{"compound": "Ni1 O6 Sr2 Ta1", "space_group": "#225", "method": "PBE+U", "maximum spin magnetic moment on a single atom [μB]": 1.560}